tantalum nitride (TaN) (P-62m, hexagonal), Ir impurity, chemical-potential range limited by precipitation of the pure elements or by vacancies forming spontaneously, without other compounds as competing phases; RPBE on r²SCAN geometries (remark: the same calculation in r2SCAN missed its lab check; may not be converged with the cell's size; this route is in doubt); activation energy for Ta-vacancy-mediated diffusion at equilibrium under Ta-rich conditions, referenced to the most stable site 5.28 eV; N-rich equilibrium activation enthalpy of diffusion via V_Ta, with its most stable site as the zero of energy 3.31 eV
ditantalum nitride (Ta2N) (P-31m, trigonal), In impurity, chemical-potential range limited by precipitation of the pure elements or by vacancies forming spontaneously, without other compounds as competing phases; optB86b-vdW on r²SCAN geometries (remark: the same calculation in r2SCAN missed its lab check); activation energy for Ta-vacancy-mediated diffusion at equilibrium under Ta-rich conditions, referenced to the most stable site 6.08 eV; N-rich equilibrium activation enthalpy of diffusion via V_Ta, with its most stable site as the zero of energy 4.53 eV
tantalum hemicarbide (Ta2C) (P-3m1, trigonal), Ti impurity, chemical-potential range limited by precipitation of the pure elements or by vacancies forming spontaneously, without other compounds as competing phases; RPBE on r²SCAN geometries (remark: the same calculation in r2SCAN missed its lab check); activation energy for Ta-vacancy-mediated diffusion at equilibrium under Ta-rich conditions, referenced to the most stable site 8.29 eV; C-rich equilibrium activation enthalpy of diffusion via V_Ta, with its most stable site as the zero of energy 7.30 eV